1. Ta4Mn6NiAu (P-3m1): LDA (remark: doubtful: it includes the strain energy of another functional's geometry) energy of mixing from Ta2Mn3Au and Ta2Mn3Ni in the P63/mmc structure 8.963 meV/atom